Simulation summary

formula & space group & system & functional & result \\
\hline
LaAu3Al3 & - & (100) film, about 9 Å thick (on the ordered crystal's own axes), with Tl for the outermost Al & DFT-HSE06 & computed energy gap 0.00 eV \\
Ta3HfN6 & #11 & V_{Ta}^× (site 1 of 3), calculated in a cell of 40 atoms & DFT-PBEsol & density of states within about 0.4 eV of the Fermi energy 0.175 states/eV per atom \\